First-principles data

Ti3Ru2Cu [P4/mmm]
functional: DFT (r2SCAN)
volume per atom: 14 Å3/atom

CuGe4 [P3_121]
functional: DFT (PBEsol)
remark: without LO-TO splitting
highest optical phonon frequency at Γ: 199 cm⁻¹

MgSc2SiO6 [P-6m2]
functional: DFT (r2SCAN)
volume per atom: 11 Å3/atom

B2PN [Cmm2], 67% unlike-species pairs, Pmm2 ordering
functional: r2SCAN+rVV10
density: 2.147 g/cm³
average distance from each atom to its closest neighbor: 1.558 angstrom

Sn3Cd3Se5Te [P4mm]
functional: hybrid DFT (HSE06)
DOS within ~0.4 eV of EF: 0.111 states/eV per atom

Hf2Zr2S5Se3 [Pm], +4.5% shear strain between [100] and [010]
functional: HSE06+D3(BJ)
theoretical smallest direct gap: 1.242 eV

ZrMoSi [I4/mmm]
functional: PET-OMat-S (machine-learned potential)
bulk modulus K: 172 GPa

C18H10Te4 [P-1], at p = 3 GPa
functional: vdW-DF3-opt2
volume per atom: 11 Å3/atom

ScTaZr6 [P-6m2]
functional: PET-OMat-S (machine-learned potential)
G_VRH: 32.61 GPa
E_Hill: 87.62 GPa
single-crystal elastic constant C11: 134.8 GPa
single-crystal elastic constant C12: 71.55 GPa
single-crystal elastic constant C13: 65.07 GPa
single-crystal elastic constant C33: 169.4 GPa

NpRh2Si2 [I4/mmm]
functional: SevenNet-l3i5 (machine-learned potential)
volume per atom: 16 Å3/atom

Pd5PbAs [P4/mmm], -1.6% biaxial strain in the (001) plane
functional: DFT (r2SCAN)
⟨σ∥⟩ (tension positive): -3.405 GPa

purple gold (AuAl2), -2% equibiaxial strain in (111)
functional: DFT (r2SCAN)
cell parameter a: 5.965 angstrom
density: 7.862 g/cm³
average distance from each atom to its closest neighbor: 2.576 angstrom
d_min(Au–first shell): 2.576 angstrom
longest Au bond length in the first coordination shell: 2.606 angstrom
lattice strain Δd/d0 of the (111) planes: 1.938 %
measured: unstrained AuAl2 (fluorite type, Fm-3m): a = 6.01 Å; unstrained AuAl2 (fcc, Fm-3m): density = 7.71 g/cm³ (X-ray density from lattice constant)

ordered AlSeBr0.25Cl0.25I0.5 [P1]
functional: B3LYP
theoretical bandgap: 3.3 eV

Mn3AgAl4 [Pmmm], same cell size and shape as Mn3CuAl4
functional: PBEsol+DMFT
max. long-lived d moment (PM state): 1.595 μB
largest instantaneous d-shell magnetic moment: 2.345 μB
quasiparticle mass renormalization: 3.075

Ti7Te [Fm-3m], at p = 12 GPa
functional: DFT (r2SCAN)
DOS within ~0.2 eV of EF: 1.155 states/eV per atom

Al5P2As3 [I-4m2]
functional: DFT (PBEsol)
remark: without LO-TO splitting
highest optical phonon frequency at Γ: 439 cm⁻¹